## monoclinic La$_{6}$CuSe$_{5}$ (space group C2/m), neutral V$_\text{La}$ (site 2 of 2), supercell of 36 atoms
SG4 results
electronic density of states near the Fermi level (within about 0.4 eV): 0.655 states/eV per atom

## tetragonal SrCo$_{2}$N$_{2}$ (space group I4/mcm)
DFT (r2SCAN) results
average volume per atom: 15.0 Å3/atom

## tetragonal Sr$_{2}$NiAuN (space group P4/mmm), neutral V$_\text{N}$, vs. pure elements, 30 atoms/cell
DFT (r2SCAN) results
defect formation energy: 3.09 eV

## monoclinic K$_{6}$H$_{4}$ClF (space group C2/m)
HISS results
polycrystalline transverse sound velocity: 2.556 km/s
Debye temperature derived from elastic moduli: 294.0 K